DFT results

Formula  System  Method  Remark  Result
amorphous Si3N4 with 4.3 NH2 and 4.3 NH per nm²  tetrakis(dimethylamido)hafnium adsorbed on a full inhibitor layer of dichlorodimethylsilane (bound by SiMe2Cl2 + H* → SiC2H6Cl* + HCl; 2.6 per nm²), less one molecule per cell,, 1.16 nm² cell  transition-state theory on HSE06-D3(BJ)//r2SCAN+rVV10  not checked against measurements; one patch of a glass that a learned potential made; the slab has a lower form; with estimated vibrations  Arrhenius activation energy of molecular desorption (250 °C) 0.86 eV; log10 of the rate constant of molecular desorption in s⁻¹ (150 °C) 8.8; log10 of the rate constant of molecular desorption in s⁻¹ (250 °C) 10.8; log10 of the rate constant of molecular desorption in s⁻¹ (350 °C) 12.1
amorphous Al2O3 with 7.2 OH/nm²  phenylphosphonic acid adsorbed, 1.11 nm² cell  transition-state theory on HSE06-D3(BJ)//r2SCAN+rVV10  not checked against measurements; includes a surface proton's move; one patch of a glass that a learned potential made; the slab has a lower form  Arrhenius activation energy of molecular desorption (250 °C) 2.52 eV; log10 of the rate constant of molecular desorption in s⁻¹ (150 °C) -9.5; log10 of the rate constant of molecular desorption in s⁻¹ (250 °C) -3.8; log10 of the rate constant of molecular desorption in s⁻¹ (350 °C) 0.1; log10 of the rate constant of molecular desorption in s⁻¹ (450 °C) 2.9
amorphous SiO2 with 4.1 OH/nm²  HfI4 adsorbed on a full inhibitor layer of butylphosphonic acid (bound by BuPO3H2 + OH* → PC4H10O3* + H2O; 3.4 per nm²), 1.45 nm² cell  transition-state theory on optB88-vdW//r2SCAN+rVV10  not checked against measurements; one patch of a glass that a learned potential made; the slab has a lower form; with estimated vibrations  Arrhenius activation energy of molecular desorption (250 °C) 1.69 eV; log10 of the rate constant of molecular desorption in s⁻¹ (150 °C) -2.2; log10 of the rate constant of molecular desorption in s⁻¹ (250 °C) 1.7; log10 of the rate constant of molecular desorption in s⁻¹ (350 °C) 4.3
bare W(110)  MoOF4 adsorbed on a full inhibitor layer of (dimethylamino)trimethylsilane (bound by SiMe3(NMe2) → SiC5H14N* + ½ H2; 2.0 per nm²), less one molecule per cell,, 1.48 nm² cell  transition-state theory on r2SCAN+rVV10  not checked against measurements; with estimated vibrations  Arrhenius activation energy of molecular desorption (400 °C) 4.64 eV; log10 of the prefactor of molecular desorption in s⁻¹ (400 °C) 18.5; log10 of the rate constant of molecular desorption in s⁻¹ (250 °C) -26.3; log10 of the rate constant of molecular desorption in s⁻¹ (400 °C) -16.3; log10 of the rate constant of molecular desorption in s⁻¹ (550 °C) -9.9
amorphous HfO2 with 6.7 OH/nm²  (cyclopentadienyl)tris(dimethylamido)hafnium adsorbed on a full inhibitor layer of pivalic acid (bound by tBuCOOH + OH* → C5H9O2* + H2O; 3.3 per nm²), less one molecule per cell,, 1.19 nm² cell  transition-state theory on HSE06-D3(BJ)//r2SCAN+rVV10  not checked against measurements; one patch of a glass that a learned potential made; with estimated vibrations  Arrhenius activation energy of molecular desorption (250 °C) 1.05 eV; log10 of the rate constant of molecular desorption in s⁻¹ (150 °C) 6.6; log10 of the rate constant of molecular desorption in s⁻¹ (250 °C) 9.0; log10 of the rate constant of molecular desorption in s⁻¹ (350 °C) 10.6
bare (0001) face of ruthenium  1-hexene adsorbed, 1.01 nm² cell  transition-state theory on rev-vdW-DF2//r2SCAN+rVV10  this method missed its lab check on desorption  Arrhenius activation energy of molecular desorption (250 °C) 1.82 eV; log10 of the rate constant of molecular desorption in s⁻¹ (150 °C) -2.4; log10 of the rate constant of molecular desorption in s⁻¹ (250 °C) 1.7; log10 of the rate constant of molecular desorption in s⁻¹ (350 °C) 4.5; log10 of the rate constant of molecular desorption in s⁻¹ (450 °C) 6.5
bare Mo(110)  bis(ethylcyclopentadienyl)ruthenium adsorbed on a full inhibitor layer of bis(dimethylamino)dimethylsilane (bound by SiMe2(NMe2)2 → SiC6H17N2* + ½ H2; 2.0 per nm²), less one molecule per cell,, 1.54 nm² cell  transition-state theory on r2SCAN+rVV10  not checked against measurements; with estimated vibrations  Arrhenius activation energy of molecular desorption (250 °C) 2.33 eV; log10 of the prefactor of molecular desorption in s⁻¹ (250 °C) 18.4; log10 of the rate constant of molecular desorption in s⁻¹ (150 °C) -9.4; log10 of the rate constant of molecular desorption in s⁻¹ (250 °C) -4.1; log10 of the rate constant of molecular desorption in s⁻¹ (350 °C) -0.5
bare Cu(111)  RuO4 adsorbed on a full inhibitor layer of CF3COOH (bound by CF3COOH → C2O2F3* + ½ H2; 6.1 per nm²), less one molecule per cell,, 1.48 nm² cell  transition-state theory on rev-vdW-DF2//r2SCAN+rVV10  not checked against measurements; the inhibitors move aside, over an unknown barrier; with estimated vibrations  Arrhenius activation energy of molecular desorption (250 °C) 2.38 eV; log10 of the rate constant of molecular desorption in s⁻¹ (150 °C) -11.4; log10 of the rate constant of molecular desorption in s⁻¹ (250 °C) -5.9; log10 of the rate constant of molecular desorption in s⁻¹ (350 °C) -2.3
TiN(111) covered by a complete O layer continuing the N sublattice, with H on one third of the O atoms  tricarbonyl(trimethylenemethane)ruthenium adsorbed on a full inhibitor layer of trimethoxy(propyl)silane (bound by Si(nPr)(OMe)3 + H* → SiC5H13O2* + CH4O; 1.8 per nm²), less one molecule per cell,, 1.62 nm² cell  transition-state theory on rev-vdW-DF2//r2SCAN+rVV10  not checked against measurements; with estimated vibrations  Arrhenius activation energy of molecular desorption (250 °C) 0.57 eV; log10 of the rate constant of molecular desorption in s⁻¹ (150 °C) 10.8; log10 of the rate constant of molecular desorption in s⁻¹ (250 °C) 12.1; log10 of the rate constant of molecular desorption in s⁻¹ (350 °C) 13.0